Simulation summary

DFT-r2SCAN predicts that NaZnGe (#194) has a density of 4.60 g/cm³, an energy above competing phases of 89 meV/atom, a cohesive energy of 2.22 eV/atom and a states at Fermi level of 0.33 per eV per atom.